First-principles data

Y3CoGa5 (#189) by r2SCAN meta-GGA (remark: metallic, and in good metals electrons carry most of the heat) -> Pugh ratio (K/G) 1.43, speed of sound (longitudinal) 5.17 km/s, transverse speed of sound 3.11 km/s, mean sound velocity vm 3.44 km/s, characteristic Debye temperature Θ 383 K, theoretical minimum κL 0.89 W/mK
YbPb (#123) by r2SCAN meta-GGA (remark: metallic, and in good metals electrons carry most of the heat) -> Pugh ratio (K/G) 2.02, speed of sound (longitudinal) 2.61 km/s, transverse speed of sound 1.43 km/s, mean sound velocity vm 1.59 km/s, characteristic Debye temperature Θ 155 K, theoretical minimum κL 0.33 W/mK
RbHg3Br7 (#12) by r²SCAN+rVV10 -> Pugh ratio (K/G) 2.00, speed of sound (longitudinal) 2.01 km/s, transverse speed of sound 1.10 km/s, mean sound velocity vm 1.23 km/s, characteristic Debye temperature Θ 115 K, theoretical minimum κL 0.23 W/mK
Ni2MnTe3 (#11) by r²SCAN+rVV10 (remark: metallic, and in good metals electrons carry most of the heat) -> Pugh ratio (K/G) 1.88, speed of sound (longitudinal) 2.77 km/s, transverse speed of sound 1.55 km/s, mean sound velocity vm 1.72 km/s, characteristic Debye temperature Θ 183 K, theoretical minimum κL 0.42 W/mK